A15 PdV₃, Pt(V), 1 in 24 by r²SCAN+SOC -> average DOS within approximately ±0.4 eV of the Fermi level 1.184 states/eV per atom
CuYMg [P-62m], Lu(Y), 11.1% Lu by OFR2 -> average DOS within approximately ±0.4 eV of the Fermi level 0.834 states/eV per atom
Pd₁₂W [Im-3], Cᵢ⁰, 26-atom cell by HSE -> average DOS within approximately ±0.4 eV of the Fermi level 0.518 states/eV per atom
Al₁₆Ni₇Ti₆ [Fm-3m], V(Ti)⁰, 29-atom cell by GGA-PBEsol -> average DOS within approximately ±0.4 eV of the Fermi level 0.488 states/eV per atom
GaZn₅Mn₂ [Pbam], V(Zn)⁰ (site 3 of 3), 32-atom cell by HSE -> average DOS within approximately ±0.4 eV of the Fermi level 0.328 states/eV per atom, spin polarization ratio near the Fermi energy -34.71 %, net magnetic moment of the simulation cell (spin only) 28.49 μB, maximum local spin moment 4.030 μB
MoUC₂ [Pnma], W(Mo), 25% W by r²SCAN+SOC -> average DOS within approximately ±0.4 eV of the Fermi level 0.933 states/eV per atom
Al₁₀RhCuNi₈ [I4/mmm] by BEEF-vdW -> average DOS within approximately ±0.4 eV of the Fermi level 0.419 states/eV per atom
GaZnPd₂Sr [I-4m2], Gaᵢ⁰, 25-atom cell by LDA -> average DOS within approximately ±0.4 eV of the Fermi level 0.439 states/eV per atom